Calculated properties

We ran HSE06 hybrid DFT on the point defect As$_{\mathrm{O}}$ in alpha-quartz SiO$_{2}$ (space group P3$_{2}$21, no. 154) and found that its minimum As–O interatomic distance in charge state +1 is 2.11 angstrom, its As displacement from the ideal lattice site, charge state +1 is 1.11 angstrom, its minimum As–Si interatomic distance in charge state 0 is 2.23 angstrom, its As displacement from the ideal lattice site, charge state 0 is 0.83 angstrom, its minimum As–Si interatomic distance in charge state -1 is 2.18 angstrom and its As displacement from the ideal lattice site, charge state -1 is 0.87 angstrom.
When the point defect As$_{\mathrm{Be}}$ in bromellite (BeO) is calculated with DD-RSH-CAM, the minimum As–O interatomic distance in charge state -1 is 1.97 angstrom, the As displacement from the ideal lattice site, charge state -1 is 0.40 angstrom, the minimum As–O interatomic distance in charge state -3 is 1.95 angstrom, the As displacement from the ideal lattice site, charge state -3 is 0.79 angstrom, the minimum As–Be interatomic distance in charge state -5 is 2.16 angstrom and the As displacement from the ideal lattice site, charge state -5 is 0.36 angstrom.
When the point defect As$_{\mathrm{i}}$ in cassiterite (SnO$_{2}$) is calculated with r2SCAN meta-GGA, the minimum As–O interatomic distance in charge state +5 is 1.79 angstrom.
We ran r2SCAN meta-GGA on the point defect As$_{\mathrm{i}}$ in alpha-quartz GeO$_{2}$ and found that its minimum As–O interatomic distance in charge state +5 is 1.73 angstrom, its minimum As–O interatomic distance in charge state +3 is 1.75 angstrom, its minimum As–O interatomic distance in charge state +1 is 1.79 angstrom and its minimum As–O interatomic distance in charge state -1 is 1.78 angstrom.